Simulation summary

amorphous SiO2 with 4.1 OH per nm², reaction O-H* + MoCp2H2 → O-MoH2(C5H5)* + CpH (MoCp2H2 = bis(cyclopentadienyl)dihydridomolybdenum), 1.45 nm² cell, gas at 10 Pa by transition-state theory on HSE06-D3(BJ)//r2SCAN+rVV10 (remark: r2SCAN+rVV10 missed its lab check on sticking probabilities; one patch of a glass that a learned potential made; the adsorbed and transition states count from slightly different forms of the surface; the product can fall back, so it assumes a further step that takes 1 s; the reference surface relaxed to a lower form; the slab has a lower form; with estimated vibrations) => log10 of the net rate per site in s⁻¹, ignoring competing reactions (150 °C) -9.6, log10 of the net rate per site in s⁻¹, ignoring competing reactions (250 °C) -8.0, log10 of the net rate per site in s⁻¹, ignoring competing reactions (350 °C) -6.3, log10 of the net rate per site in s⁻¹, ignoring competing reactions (450 °C) -5.0
bare (110) face of tungsten, reaction Hf(NMe2)4 → C8H23HfN4* + H* (by C-H scission; Hf(NMe2)4 = tetrakis(dimethylamido)hafnium) at a full inhibitor layer of butanethiol (bound by BuSH → C4H9* + S* + ½ H2; 2.7 per nm²), less one molecule per cell,, cell footprint 1.48 nm², gas pressure set to 10 Pa by transition-state theory on r2SCAN+rVV10 (remark: not checked against measurements; an unconfirmed saddle; assumes that the H is carried off; with estimated vibrations) => log10 of the net rate per site in s⁻¹, ignoring competing reactions (150 °C) 1.8, log10 of the net rate per site in s⁻¹, ignoring competing reactions (250 °C) 0.2, log10 of the net rate per site in s⁻¹, ignoring competing reactions (350 °C) -0.9
bare Ru(0001), reaction [C11H19O2]* + HfCp(NMe2)3 → NMe2* + [C11H19O2]Hf(C5H5)(NMe2)2* (HfCp(NMe2)3 = (cyclopentadienyl)tris(dimethylamido)hafnium) at a full inhibitor layer of 2,2,6,6-tetramethyl-3,5-heptanedione (enol) (bound by Hthd → C11H19O2* + ½ H2; 1.9 per nm²), 1.57 nm² cell, gas at 10 Pa by transition-state theory on rev-vdW-DF2//r2SCAN+rVV10 (remark: not checked against measurements; from a constrained structure, not a true saddle; the final products' energy is unknown; with estimated vibrations) => log10 of the net rate per site in s⁻¹, ignoring competing reactions (150 °C) -36.1, log10 of the net rate per site in s⁻¹, ignoring competing reactions (250 °C) -30.5, log10 of the net rate per site in s⁻¹, ignoring competing reactions (350 °C) -26.7
a-Si$_3$N$_4$ surface bearing 4.3 NH$_2$ groups and 4.3 NH groups per nm², reaction RuO4 → RuO4* (in which the surface's Si-N bond parts) at a full inhibitor layer of octylphosphonic acid (bound by OctPO3H2 + NH2* → PC8H18O3* + NH3; 4.3 per nm²), less one molecule per cell,, cell footprint 1.16 nm², gas pressure set to 10 Pa by transition-state theory on optB88-vdW//r2SCAN+rVV10 (remark: not checked against measurements; a structure isn't fully relaxed; from a constrained structure, not a true saddle; its edge-sharing tetrahedra may be unusually reactive; its electronic state is in doubt; one patch of a glass that a learned potential made; other bonds change too; the final products' energy is unknown; the reference layer relaxed to a lower form; the slab has a lower form; with estimated vibrations) => log10 of the net rate per site in s⁻¹, ignoring competing reactions (150 °C) -61.9, log10 of the net rate per site in s⁻¹, ignoring competing reactions (250 °C) -49.9, log10 of the net rate per site in s⁻¹, ignoring competing reactions (350 °C) -41.7
m-HfO$_2$(-111) with surface hydroxyls present as bridging OH (2.3 nm⁻²) and terminal OH (2.3 nm⁻²), reaction O-H* + SiMe3(NMe2) → O-SiMe3* + HNMe2 (SiMe3(NMe2) = (dimethylamino)trimethylsilane), cell footprint 1.31 nm², gas pressure set to 10 Pa by transition-state theory on r2SCAN+rVV10 (remark: this method missed its lab check on sticking probabilities; the adsorbed and transition states count from slightly different forms of the surface; the reference surface relaxed to a lower form) => log10 of the net rate per site in s⁻¹, ignoring competing reactions (150 °C) 0.5, log10 of the net rate per site in s⁻¹, ignoring competing reactions (250 °C) -0.2, log10 of the net rate per site in s⁻¹, ignoring competing reactions (350 °C) -0.7, log10 of the net rate per site in s⁻¹, ignoring competing reactions (450 °C) -1.0
amorphous Al$_2$O$_3$ surface bearing 7.2 OH groups per nm², reaction O-H* + Si2H6 → O-SiH3* + SiH4, cell footprint 1.11 nm², gas pressure set to 10 Pa by transition-state theory on ωB97M-V//r2SCAN+rVV10 (remark: r2SCAN+rVV10 missed its lab check on sticking probabilities; includes a surface proton's move; one patch of a glass that a learned potential made; other bonds change too; the slab has a lower form) => log10 of the net rate per site in s⁻¹, ignoring competing reactions (150 °C) -4.1, log10 of the net rate per site in s⁻¹, ignoring competing reactions (250 °C) -3.3, log10 of the net rate per site in s⁻¹, ignoring competing reactions (350 °C) -2.8, log10 of the net rate per site in s⁻¹, ignoring competing reactions (450 °C) -2.4
clean TiN(100), reaction Ru(C6H6)(chd) → Ru(chd)* + C6H6* (Ru(C6H6)(chd) = (benzene)(1,3-cyclohexadiene)ruthenium) at a full inhibitor layer of acetic acid (bound by AcOH → C2H3O2* + ½ H2; 5.6 per nm²), cell footprint 1.78 nm², gas pressure set to 10 Pa by transition-state theory on r2SCAN+rVV10 (remark: not checked against measurements; from a constrained structure, not a true saddle; the final products' energy is unknown; with estimated vibrations) => log10 of the net rate per site in s⁻¹, ignoring competing reactions (150 °C) -69.5, log10 of the net rate per site in s⁻¹, ignoring competing reactions (250 °C) -56.4, log10 of the net rate per site in s⁻¹, ignoring competing reactions (350 °C) -47.5
amorphous TiO$_2$ surface bearing 4.1 OH groups per nm², reaction O-H* + Ru(EtCp)(dmpd) → O-Ru(dmpd)* + EtCpH (Ru(EtCp)(dmpd) = (2,4-dimethylpentadienyl)(ethylcyclopentadienyl)ruthenium), cell footprint 1.46 nm², gas pressure set to 10 Pa by transition-state theory on rev-vdW-DF2//r2SCAN+rVV10 (remark: this method missed its lab check on sticking probabilities; one patch of a glass that a learned potential made; the product can fall back, so it assumes a further step that takes 1 s; with estimated vibrations) => log10 of the net rate per site in s⁻¹, ignoring competing reactions (150 °C) -10.4, log10 of the net rate per site in s⁻¹, ignoring competing reactions (250 °C) -10.1, log10 of the net rate per site in s⁻¹, ignoring competing reactions (350 °C) -8.5, log10 of the net rate per site in s⁻¹, ignoring competing reactions (450 °C) -7.3
amorphous Ta2O5 with 4.7 OH per nm², reaction MoF6 → MoF5* + F* (with one of the surface's O pulled off it and onto the Mo in the product's settled form), 1.27 nm² cell, gas at 10 Pa by transition-state theory on rev-vdW-DF2//r2SCAN+rVV10 (remark: this method missed its lab check on sticking probabilities; includes a surface proton's move; one patch of a glass that a learned potential made; the product can fall back, so it assumes a further step that takes 1 s; the slab has a lower form; with estimated vibrations) => log10 of the net rate per site in s⁻¹, ignoring competing reactions (150 °C) 2.7, log10 of the net rate per site in s⁻¹, ignoring competing reactions (250 °C) 0.4, log10 of the net rate per site in s⁻¹, ignoring competing reactions (350 °C) -1.9, log10 of the net rate per site in s⁻¹, ignoring competing reactions (450 °C) -3.5
H-terminated Si(100)-(2×1), one H per surface dimer atom, reaction PH2(tBu) → PH(tBu)* + H* (opening one of the surface's Si-Si bonds; PH2(tBu) = (tert-butyl)phosphine), cell footprint 1.18 nm², gas pressure set to 10 Pa by transition-state theory on r2SCAN+rVV10 (remark: this method missed its lab check on sticking probabilities; the product can fall back, so it assumes a further step that takes 1 s) => log10 of the net rate per site in s⁻¹, ignoring competing reactions (150 °C) -10.2, log10 of the net rate per site in s⁻¹, ignoring competing reactions (250 °C) -8.9, log10 of the net rate per site in s⁻¹, ignoring competing reactions (350 °C) -9.4, log10 of the net rate per site in s⁻¹, ignoring competing reactions (450 °C) -9.9
bare Mo(110), reaction Mo(CO)6 → Mo(CO)5* + CO* at a full inhibitor layer of hexafluoroacetylacetone (enol) (bound by Hhfac → C5HO2F6* + ½ H2; 2.6 per nm²), 1.54 nm² cell, gas at 10 Pa by transition-state theory on rev-vdW-DF2//r2SCAN+rVV10 (remark: not checked against measurements; from a constrained structure, not a true saddle; the inhibitors move aside, over an unknown barrier; the top may be a constrained point on the way into the layer; with estimated vibrations) => log10 of the net rate per site in s⁻¹, ignoring competing reactions (150 °C) -45.9, log10 of the net rate per site in s⁻¹, ignoring competing reactions (250 °C) -37.5, log10 of the net rate per site in s⁻¹, ignoring competing reactions (350 °C) -31.7
OH-terminated a-MoO$_3$ (4.1 OH/nm²) as a model for molybdenum native oxide, reaction Ru(tmm)(CO)3 → Ru(tmm)(CO)2* + CO (Ru(tmm)(CO)3 = tricarbonyl(trimethylenemethane)ruthenium) at a full inhibitor layer of (dimethylamino)trimethylsilane (bound by SiMe3(NMe2) + H* → SiC3H9* + C2H7N; 2.7 per nm²), cell footprint 1.46 nm², gas pressure set to 10 Pa by transition-state theory on r2SCAN+rVV10 (remark: not checked against measurements; one patch of a glass that a learned potential made; with estimated vibrations) => log10 of the net rate per site in s⁻¹, ignoring competing reactions (150 °C) -18.9, log10 of the net rate per site in s⁻¹, ignoring competing reactions (250 °C) -15.3, log10 of the net rate per site in s⁻¹, ignoring competing reactions (350 °C) -12.9
amorphous Si2N2O with 1.7 NH2, 3.4 OH and 3.4 NH per nm², reaction N-H* + GeCl4 → N-GeCl3* + HCl, 1.18 nm² cell, gas at 10 Pa by transition-state theory on rev-vdW-DF2//r2SCAN+rVV10 (remark: this method missed its lab check on sticking probabilities; includes a surface proton's move; its edge-sharing tetrahedra may be unusually reactive; one patch of a glass that a learned potential made; the slab has a lower form) => log10 of the net rate per site in s⁻¹, ignoring competing reactions (150 °C) -2.4, log10 of the net rate per site in s⁻¹, ignoring competing reactions (250 °C) -2.1, log10 of the net rate per site in s⁻¹, ignoring competing reactions (350 °C) -1.9, log10 of the net rate per site in s⁻¹, ignoring competing reactions (450 °C) -1.8
Cu2O(100) with 5.6 bridging OH per nm² (a model of copper's native oxide), reaction [C5H7O2]* + Ru(tmm)(CO)3 → [C5H7O2]Ru(tmm)(CO)2* + CO (Ru(tmm)(CO)3 = tricarbonyl(trimethylenemethane)ruthenium) at a full inhibitor layer of acetylacetone (enol) (bound by Hacac + OH* → C5H7O2* + H2O; 2.8 per nm²), 1.43 nm² cell, gas at 10 Pa by transition-state theory on rev-vdW-DF2//r2SCAN+rVV10 (remark: not checked against measurements; an unconfirmed saddle; the separated products may be too high; with estimated vibrations) => log10 of the net rate per site in s⁻¹, ignoring competing reactions (150 °C) -23.5, log10 of the net rate per site in s⁻¹, ignoring competing reactions (250 °C) -19.3, log10 of the net rate per site in s⁻¹, ignoring competing reactions (350 °C) -16.4